First-principles data

a photodiode's simulation (drift-diffusion, with HSE06's gap and AMSET on r2SCAN's bands) run on Ca3SbN in P6_3/mmc, wavelength: 980, thickness: 1500, diameter: 30, bias: 3, gap: HSE06, bands: semilocal finished: photodiode quantum efficiency (QE) at 980 nm = 0.00 %, product of 3 dB bandwidth and QE = 0.00 GHz